Q: What does LDA give for a neutral vacancy on the Mg sublattice in a sheet of MgNSe3 (calculated in a cell of 30 atoms) (remark: doubtful)?
A: The work function Φ is 5.48 eV.

Task: estimate the PBEsol result for the (010) surface of Si3Ge in Cc (10.0 Å film, hydrogen-capped).
Answer: E_surf with the bulk solid and H2 molecules as reference states 0.195 J/m2

Q: What does PBEsol give for monoclinic ordered In0.5Ga0.25Al0.25N in Pm, monoclinic?
A: The lattice parameter along the a axis is 5.417 Å, the unit-cell edge length b is 3.317 Å and the lattice parameter c is 5.806 Å.

Task: estimate the RPBE result for a neutral vacancy on the Mg sublattice (10-fold site) in orthorhombic Mg6As2BiSb in Fmm2, orthorhombic (30-atom simulation cell, with respect to the elemental phases) (remark: doubtful: it includes the strain energy of another functional's geometry).
Answer: defect formation enthalpy ΔHf 0.89 eV

Task: estimate the PBEsol result for the (110) surface plane of cubic GdZn in Pm-3m, cubic (5.0-Å-thick slab).
Answer: work function Φ 3.31 eV

Q: What does PBE give for the (11-20) surface plane of hexagonal CrP in P6_3/mmc, hexagonal (6.0-Å-thick slab) (remark: doubtful: it includes the strain energy of another functional's geometry)?
A: The surface energy per unit area is 1.95 J/m2.

Task: estimate the PBE result for a sheet of HfSn2Te2S3Se.
Answer: average nearest-neighbor distance 2.665 Å, vertical distance between the top and bottom atoms 3.788 Å, lattice parameter along the a axis 3.727 Å, unit-cell edge length b 20.44 Å, average bond length from S to its 3 closest atoms 2.610 Å and average bond length from Te to its 3 closest atoms 2.972 Å

Q: What does r2SCAN give for Ga4Al2As3P3 in P1?
A: The average bond length from As to its 4 closest atoms is 2.444 Å.

Task: estimate the PBE result for TaTi3 in Fm-3m.
Answer: net magnetic moment μ 0.30 μB/atom

Q: What does RPBE give for the (11-20) surface plane of trigonal TiSiC2 in P3m1, trigonal (8.1-Å-thick slab)?
A: The ionization potential (IP) is 4.19 eV.

Task: estimate the non-SCC DFTB (tight binding) result for the (11-20) surface plane of hexagonal SiC in P6_3/mmc, hexagonal (4.3-Å-thick slab).
Answer: surface energy per unit area 1.61 J/m2
As measured, SiC (phase not stated) has a mean surface energy of 2.8 J/m² (ceramic).

Task: estimate the r2SCAN+D4 result for monoclinic In2Ga6As5N3 in Pm, monoclinic.
Answer: calculated band gap 0.00 eV